First-principles data

Task: estimate the r²SCAN+rVV10 with HSE06 band edges result for Sb_Al in ordered Ga₀.₅Al₀.₅Sb (I4̄2d) (in the growth limit that most favours this defect) (remark: further charges may be stable).
Answer: E_form at the VBM (q = +2) 0.52 eV, E_form at the VBM (q = +1) 0.88 eV, E_form at the VBM (q = 0) 1.72 eV, E_form at the VBM (q = -1) 3.00 eV, E_form at the VBM (q = -2) 4.25 eV and E_form at the VBM (q = -3) 6.12 eV

Task: estimate the HSE06 result for the (101) surface of Bi2OS2 (P4/nmm) (ending in BiS over O, from the bulk band edges).
Answer: electron affinity 4.01 eV

Q: What does r²SCAN give for the beta-tin (1 0 1) surface (I4₁/amd) (terminated by Sn over Sn)?
A: The out-of-plane displacement of outer tin atoms (positive away from the slab centre) is -0.26 Å.

Task: estimate the r²SCAN+rVV10 result for a random alloy of Cu0.35Ag0.65GaTe2 (I-42d).
Answer: average first-neighbour Cu–Te interatomic distance 2.58 Å and average first-neighbour Ag–Te interatomic distance 2.75 Å

Q: What does HSE06 give for V_Sr in tetragonal strontium titanate (remark: sensitive to the host's soft mode; the perfect host can distort, which the reference lacks; the host may rearrange around v_Sr(0))?
A: The metastable transition level ε(0/-1) measured from the VBM is 0.88 eV and the metastable transition level ε(0/-1) measured down from the CBM is 2.51 eV.

Q: What does r²SCAN give for the (10-14) surface of Y2NiAs2 (P63/mmc) (ending in As over Y)?
A: The mean tensile surface stress (τ11 + τ22)/2 is 1.2 N/m.

Q: What does r²SCAN give for the MnPTa (0 0 1) surface (Pnma) (terminated by Mn over P)?
A: The μ_loc (topmost Mn atoms) is 3.88 μB.

Task: estimate the r²SCAN result for a random substitutional alloy of Ni₀.₇₆₇Fe₀.₂₃₃B (Cmcm).
Answer: formation energy per atom -0.25 eV/atom